{"compound": "TiIrGe", "space_group": "P-62m", "method": "PBEsol", "enthalpy of formation [eV/atom]": -0.7}
{"compound": "NiSr3Sb2O9", "space_group": "P-3m1, no. 164", "method": "r2SCAN-L", "remark": "doubtful: it includes the strain energy of another functional's geometry", "enthalpy of formation [eV/atom]": -2.2}
{"compound": "W2SnS6", "space_group": "P3m1", "method": "rev-vdW-DF2", "enthalpy of formation [eV/atom]": -0.6}
{"compound": "HfTiCN", "space_group": "P4/mmm, no. 123", "method": "r²SCAN", "remark": "doubtful: two programs disagree under PBEsol", "enthalpy of formation [eV/atom]": -1.6}
{"compound": "PdGeS4", "space_group": "P2/m, no. 10", "method": "PET-OMAD-S (machine-learned potential)", "remark": "doubtful: it includes the strain energy of another functional's geometry", "enthalpy of formation [eV/atom]": -0.3}
{"compound": "ordered PtReSe2.5Te1.5", "space_group": "P3m1, no. 156", "method": "MACE-MPA-0 (machine-learned potential)", "remark": "doubtful: it includes the strain energy of another functional's geometry", "enthalpy of formation [eV/atom]": 0.0}
{"compound": "Hg6S5Te", "space_group": "C2, no. 5", "method": "LAK", "remark": "doubtful: it includes the strain energy of another functional's geometry", "enthalpy of formation [eV/atom]": 0.0}
{"compound": "Pt2MoSe5Te", "space_group": "P3m1, no. 156", "method": "PBEsol", "remark": "doubtful: it includes the strain energy of another functional's geometry", "enthalpy of formation [eV/atom]": -0.3}
{"compound": "SnRu2Y3", "space_group": "P4/mmm, no. 123", "method": "PBEsol", "enthalpy of formation [eV/atom]": -0.4}
{"compound": "Ga3Cu2NiZrSc2", "space_group": "Imm2, no. 44", "method": "HSE06", "remark": "doubtful: it includes the strain energy of another functional's geometry", "enthalpy of formation [eV/atom]": -0.6}
{"compound": "K2SF2Cl4", "space_group": "I4/mmm, no. 139", "method": "WC", "remark": "doubtful: it includes the strain energy of another functional's geometry", "enthalpy of formation [eV/atom]": -1.4}
{"compound": "Au3Ti2", "space_group": "Cmcm, no. 63", "method": "r²SCAN", "enthalpy of formation [eV/atom]": -0.5}
{"compound": "AuSnBi", "space_group": "P-43m", "method": "LAK", "enthalpy of formation [eV/atom]": 0.1}
{"compound": "HfZrTiSiSe8", "space_group": "I-4", "method": "MACE-MPA-0+D3(BJ) (machine-learned potential)", "enthalpy of formation [eV/atom]": -0.9}
{"compound": "NiAs-type magnesium sulfide", "method": "HSE06", "enthalpy of formation [eV/atom]": -1.6, "experimental value": "MgS (rock salt, Fm-3m): formation enthalpy = -346 kJ/mol"}
{"compound": "Mn8O", "space_group": "Fm-3m, no. 225", "method": "r²SCAN", "remark": "doubtful: the cell isn't fully relaxed", "enthalpy of formation [eV/atom]": -0.1}